Computed values

GGA-PBEsol run on AlRhCo₂ [P4/mmm, tetragonal] finished: volume = 12.1 Å³/atom